crystal  space group  functional  remark  electron effective mass [m_e]
ordered Cs0.5Li1.5S  P-4m2, #115  DFT-r2SCAN  -  0.43
scheelite-type WBaO4  -  DFT-PBEsol  doubtful  1.60